DFT results

We ran r²SCAN on Sn substituting for Bi in Th5Bi3 (P63/mcm) (16.7% Sn) and found that its a-axis length is 9.507 angstrom, its unit-cell edge length c is 6.489 angstrom, its average nearest-neighbor distance at the 11-coordinate dopant site is 3.450 angstrom and its relative change in mean atomic volume is -0.589 %.
We ran PBEsol on Pt3PdGeSi3 (Pm) and found that its a-axis length is 5.600 angstrom, its unit cell dimension b is 3.606 angstrom and its unit-cell edge length c is 5.992 angstrom.
When VSnSe4 (P2/m) is calculated with PBE+D3(BJ), the a-axis length is 5.673 angstrom, the unit cell dimension b is 3.560 angstrom, the unit-cell edge length c is 6.649 angstrom, the D_calc is 6.007 g/cc, the avg. NN distance r_NN is 2.538 angstrom and the interaxial angle β in the conventional cell is 91.76 degrees.
We ran PBE on ordered Ta0.5Nb0.5N (Pm) and found that its a-axis length is 5.236 angstrom, its unit cell dimension b is 2.917 angstrom and its unit-cell edge length c is 9.069 angstrom.
When YAuZn4 (P6/mmm) is calculated with PBE, the a-axis length is 4.420 angstrom and the unit-cell edge length c is 6.314 angstrom.
When aluminum at the zinc position (Al_Zn) (site 1 of 2) in ordered Mg0.25Cd0.25Zn0.5S (R3m) (1 out of 8) is calculated with PBEsol, the a-axis length is 3.942 angstrom, the unit-cell edge length c is 38.65 angstrom, the average nearest-neighbor distance at the 4-coordinate dopant site is 2.319 angstrom and the relative change in mean atomic volume is 1.302 %.
We ran r²SCAN on ordered Sn0.125Si0.875 (P-43m) and found that its a-axis length is 5.577 angstrom.
We ran PBE on ordered AlP0.25As0.25Sb0.5 (R3m) and found that its a-axis length is 4.190 angstrom and its unit-cell edge length c is 41.13 angstrom.